According to r2SCAN, Sc12AlSe16 (I-43m) has an elastic shear modulus of 47 GPa and a Young modulus of 115 GPa.
At the r2SCAN level, Ba4Sr5Mn8TiO27 (R-3m) shows an elastic shear modulus of 31 GPa and a Young modulus of 86 GPa.